HfTaSnTe6 in P3m1, no. 156, under uniaxial strain of +1.5% in the [1-100] direction | r2SCAN+D3(BJ) | atomic volume: 30.4 Å3/atom
W3Nb3Pt2 in Pmm2 | r2SCAN+SOC | electronic DOS in a window of about ±0.2 eV centered on the Fermi energy: 1.116 states/eV per atom